* Ti3AlCN in P-3m1: PBEsol electronic DOS in a window of about ±0.4 eV centered on the Fermi energy 0.400 states/eV per atom, G_Hill 135.3 GPa, Hill Young's modulus E_H 323.2 GPa, single-crystal elastic constant C11 364.5 GPa, single-crystal elastic constant C12 75.42 GPa, single-crystal elastic constant C13 97.90 GPa; vs experiment: Ti3AlCN (312 MAX phase, P63/mmc): Young's modulus = 330 GPa; Ti3AlCN (phase not stated): shear modulus = 137 GPa (polycrystal, un-annealed, ultrasound)
* Cd4 Hg1 S3 Te2 in R3m, +4.5% [112̄0]/[11̄00] shear strain: PBEsol energy relative to the unstrained structure 2.883 meV atom⁻¹, σ_shear 0.776 GPa
* Ga1 Sb1 Ti1 in P4/nmm: PBEsol formation enthalpy -0.38 eV/atom
* HfSn3S8 in P2: PBEsol polycrystalline transverse sound velocity 2.311 km/s, elastic Debye temperature θ_D 276.1 K